| compound | functional | remark | rate per path of descending the step by a hop (25 °C) [s⁻¹] | rate per path of descending the step by a hop (100 °C) [s⁻¹] | rate per path of descending the step by a hop (250 °C) [s⁻¹] | rate per path of descending the step by a hop (400 °C) [s⁻¹] |
|---|---|---|---|---|---|---|
| isolated Rh adatom at an Ta-alloyed B-type step edge on Rh(111) (Ta in alternate edge sites) | transition-state theory on r2SCAN+rVV10 with PBEsol's prefactor | this method missed its lab check on barriers; the slab's magnetism may be an artefact; the added element's arrangement is assumed | 30000 | 1.1e+06 | 6.9e+07 | 6.8e+08 |
| Cu/Cu(111), single adatom at an A-type step with alternating Cu and Al edge atoms | transition-state theory on RPBE with r2SCAN+rVV10's prefactor | the same calculation in r2SCAN+rVV10 missed its lab check on barriers; the added element's arrangement is assumed | 3.8e+08 | 2.2e+09 | 1.6e+10 | 4.9e+10 |